Calculated properties

[r2SCAN] LiIr2Si (Fm-3m): bulk modulus B = 253 GPa
[HSE06] BaSrSe4Te2 (P-4), 1/1 superlattice: E_f = -1.13 eV atom⁻¹